First-principles data

Crystal  Space group  Functional  Remark  Enthalpy of formation [eV per atom]
Na8SeS3  Pm-3m  DFT-PBEsol  -  -1.06
CdZn3Se2Te2  R3m  DFT (LDA)  doubtful: it includes the strain energy of another functional's geometry  -0.44